We ran transition-state theory on r2SCAN-D4//PBE0-D3(BJ) on the gas-phase reaction Sb(OtBu)3 → Sb(OH)(OtBu)2 + Me2C=CH2 (remark: not checked against measurements) and found that its log10 of the high-pressure rate constant in s⁻¹ (200 °C) is -8.5, its log10 of the high-pressure rate constant in s⁻¹ (300 °C) is -4.5 and its log10 of the high-pressure rate constant in s⁻¹ (400 °C) is -1.7.
When (111) cleavage with Pb replacing Si atoms at the fracture plane in silicon [Fd-3m] (Γ_Pb = 1.95 nm⁻² (1 per 4 primitive 2D cells), cell charge q = 0, cleaved between atomic planes spaced by 2.36 Å) is calculated with r2SCAN meta-GGA (remark: not checked against measurements; may depend on the slab's thickness; less certain, as the guest may lift the face's reconstruction), the change in the relaxed work of separation per Pb atom (its segregation energy from the crystal to the new surface, negative if it embrittles) is -1.48 eV, the relative change in the relaxed work of separation (from the pure crystal's) is -15.3 % and the relaxed work of separation (both faces together) is 2.57 J/m².
We ran r2SCAN+rVV10 on Pd_4 cluster on TiN(111) with NH at 100% of the next-layer N sites (no chemical reaction with the support) (remark: this method missed its lab check; a lower flat form between the capping groups may have been missed; an idealized termination) and found that its energy of the heaped or upright form less the flat-lying form is -0.93 eV.
When an O atom (in C5O5W; bonded to C, and to Co of the surface; O-C 1.21 Å, O-surface Co 2.15 Å) of reacted W(CO)6 (split into C5O5W (on Co) and CO (on Co)) on uncovered (0001) face of cobalt (surface coverage 1.19 nm⁻²) is calculated with RPBE ΔSCF on r2SCAN+rVV10 geometries (remark: its lab check passed, but had no case like this; other products may be lower), the core-level O 1s binding energy (from the Fermi level, calibrated to one measured line) is 531.36 eV.
When the (V_O + V_O) complex in bixbyite yttrium oxide (lowest formation energy configuration for each q) is calculated with DD-r2SCAN (remark: a doubtful electronic state; not checked against measurements), the relaxation volume (charge 0) is 2.3 Å³, the slope of the formation energy with tensile biaxial strain in the (001) plane (charge 0, minimum over orientations) is -45 meV/%, the slope of the formation energy with tensile biaxial strain in the (001) plane (charge 0, maximum over orientations) is -9 meV/%, the slope of the formation energy with tensile strain under uniaxial stress along [110] (charge 0, minimum over orientations) is -18 meV/% and the slope of the formation energy with tensile strain under uniaxial stress along [110] (charge 0, maximum over orientations) is -1 meV/%.
We ran r2SCAN meta-GGA on a Zr atom (bonded to 5 O at 2.01 to 2.46 Å and 1 Pt at 2.67 Å; 2.5 Å into the amorphous ZrO2 from the electrode's outer plane) in a stack of amorphous ZrO2 layer contacted on both sides by Pt(111) (remark: one small model of the interface) and found that its Bader charge of Zr (ground state) is 2.51 e and its gain of electrons on the atom with a core hole (in the bands within about 1 eV of the Fermi level) is 0.18.
We ran RPBE on rescaled rev-vdW-DF2 geometries on B substituting for one Si atom at a depth of 4.4 Å in Si-terminated tetragonal WSi2(112) (remark: the same calculation in rev-vdW-DF2 missed its lab check on pure metals) and found that its substitution energy (B taken from gaseous BH3 minus 3/2 H2, Si returned to solid Si) is 0.85 eV.
We ran harmonic transition-state theory on r2SCAN+rVV10//rev-vdW-DF2 on the reaction Mo(PhEt)2* + O* → Mo(PhEt)* + cyclo[C(CH2CH3)CHCH(O)CHCHCH]* on Mo(111) (PhEt: ethylbenzene) (remark: the same calculation in rev-vdW-DF2 missed its lab check on barriers; only an estimate, as no saddle converged) and found that its log10 of the forward rate constant in s⁻¹ (200 °C, per site at unit coverages) is 13.0, its log10 of the forward rate constant in s⁻¹ (300 °C, per site at unit coverages) is 13.1, its log10 of the forward rate constant in s⁻¹ (400 °C, per site at unit coverages) is 13.1 and its log10 of the backward rate constant in s⁻¹ (300 °C, per site at unit coverages) is -11.4.
We ran r2SCAN+rVV10 on InCl3 adsorbed on hydroxylated bixbyite In2O3(111), with 3.4 bridging OH per nm² (coverage 0.56 per nm², intact) and found that its deformation energy of the surface is 0.91 eV, its deformation energy of the adsorbate is 1.21 eV, its interaction energy of the deformed adsorbate and surface is -4.95 eV, its nonlocal dispersion term of the adsorption energy is -0.49 eV, its zero-point energy change on adsorption is 0.03 eV and its highest harmonic wavenumber of the adsorbate is 329 cm-1.
We ran ωB97M-V//ωB97X-D3(BJ) on gaseous Rh(CO)3(NO) (name: tricarbonyl(nitrosyl)rhodium) (remark: not checked against measurements; spin-contaminated) and found that its anion vertical detachment energy is 2.32 eV.
We ran RPBE on adsorbed In cluster of size n = 5 on W(110) (no chemical reaction with the support) (remark: the same calculation in r2SCAN+rVV10 missed its lab check) and found that its energy of the heaped or upright form less the flat-lying form is 0.68 eV.
When the gas-phase dissociative ionization e⁻ + GaMe2(AsH3) → GaMe(AsH3) + CH3⁺ + 2 e⁻ is calculated with r2SCAN-D4//ωB97X-D3(BJ) (remark: not checked against measurements), the thermochemical threshold energy at 0 K is 11.74 eV.
When L12 ZrIr3 is calculated with LAK (remark: not checked against measurements), the Fermi surface area summed over both spins is 35.0 Å⁻², the mean Fermi velocity is 6.74 ×10⁵ m/s and the density of states at the Fermi level is 0.574 states/(eV atom).
When a two-atom system of uncharged Ne and As in free space (lowest electronic state found, classical scattering, repulsive part of the potential, Ne projectile on a stationary As target, lab-frame energy) is calculated with scalar-relativistic r2SCAN (remark: not checked against measurements), the nuclear stopping cross section (at 127 eV) is 116 eV Å², the nuclear stopping cross section (at 381 eV) is 210 eV Å², the nuclear stopping cross section (at 1269 eV) is 334 eV Å² and the nuclear stopping cross section (at 3808 eV) is 454 eV Å².
When a W atom (bonded to 13 W at 2.66 to 3.27 Å and 1 Zr at 3.58 Å; 1.5 Å into the electrode from the electrode's outer plane that the polarization points away from) in a stack of W(001)/o-Hf0.5Zr0.5O2/W(001) capacitor is calculated with r2SCAN meta-GGA (remark: one small model of the interface), the Bader charge of W (ground state) is 0.08 e.
When interstitial N2 in amorphous In-Zn-O (In:Zn = 2:1) (void-adjacent site average, EF = E_CBM, vs. N2(g)) is calculated with r2SCAN meta-GGA (remark: a learned potential made the glass; not checked against measurements; without dispersion), the formation energy (charge 0) is 1.15 eV.
When gaseous CHF2CF2 (name: 1,1,2,2-tetrafluoroethyl radical) is calculated with CCSD(T)//ωB97X-D3(BJ), the adiabatic ionization energy is 8.90 eV and the adiabatic electron affinity is 1.64 eV.
We ran r2SCAN+rVV10//rev-vdW-DF2 on surface-bound SiBr2I2 on silicon-terminated NbSi2(10-12) (remark: the same calculation in rev-vdW-DF2 missed its lab check on binding energies) and found that its harmonic free energy of adsorption at 10 Pa (200 °C) is 0.62 eV, its harmonic free energy of adsorption at 10 Pa (300 °C) is 0.89 eV and its harmonic free energy of adsorption at 10 Pa (400 °C) is 1.16 eV.
We ran r2SCAN meta-GGA on Y on Sn's site next to interstitial H in alpha-SnO [P4/nmm] (charge 0, C4v symmetry, local vibrational mode: the highest of 2, mainly a stretch of Y-H) and found that its harmonic wavenumber is 1367 cm-1 and its harmonic wavenumber (D in place of the defect's H) is 973 cm-1.
We ran r2SCAN meta-GGA on a free-standing (100) nanofilm (thickness 0.43 nm) of Mo3Al [Pm-3n] (3 atomic layers thick, two Al/Mo-terminated surfaces, T = 300 K, current parallel to the more resistive in-plane <100> axis) (remark: not checked against measurements; magnetic here, unlike the bulk, perhaps spuriously; functionals differ widely on its moments) and found that its ballistic conductance per width is 3.76 G₀/nm, its ballistic conductance per cross-sectional area is 0.673 ×10¹⁵ S/m², its ratio to the bulk's ballistic conductance per area is 1.17, its ratio to the bulk's conductivity (at the same constant relaxation time) is 0.933 and its share of the ballistic conductance in the majority spin channel is 47 %.
We ran HSE06-D3(BJ)//r2SCAN+rVV10 on the etch step (*N)2SiF2 + HF(g) + NH3(g) → (*N)SiF3 + *NH + NH3(g) (HF breaking the Si-N back bond, with NH3 as the proton's relay; once the site has reacted with 1 HF; the site also has a dative bond to *NH2) on β-Si3N4(0001) with surface group densities of 6.0 nm⁻² for OH and 6.0 nm⁻² for NH (1.50 nm² surface cell) (remark: not checked against measurements; a lower adsorbed state, with the proton already passed, may exist; a proton is already shared or passed in the adsorbed state; the surface is metastable, as it has a lower form) and found that its co-adsorption energy of both molecules before reaction (negative if bound) is -1.65 eV.
We ran r2SCAN + Boltzmann transport with a constant mean free path on tungsten digermanide [Pnma] (at the r2SCAN equilibrium geometry, lattice constants ordered b < a < c) (remark: not checked against measurements) and found that its transverse orbital magnetoresistance Δρ/ρ (averaged over three axes, with field times mean free path at 100 T nm) is 2.9 %, its transverse orbital magnetoresistance Δρ/ρ (averaged over three axes, with field times mean free path at 1000 T nm) is 86 %, its longitudinal orbital magnetoresistance Δρ/ρ (averaged over three axes, with field times mean free path at 100 T nm) is 1.1 % and its longitudinal orbital magnetoresistance Δρ/ρ (averaged over three axes, with field times mean free path at 1000 T nm) is 15 %.
We ran PBE0-D3(BJ)//ωB97X-D3(BJ) on gaseous InMe(NMe3) (name: methyl(trimethylamine)indium) (remark: not checked against measurements) and found that its vertical ionization energy is 6.55 eV and its adiabatic ionization energy is 6.29 eV.
When the gas-phase dissociation GeMe2(iPr) → GeMe2 + iPr is calculated with PBE0-D3(BJ)//ωB97X-D3(BJ) (remark: not checked against measurements; a structure keeps a stray imaginary mode), the bond dissociation energy at 0 K is 1.78 eV.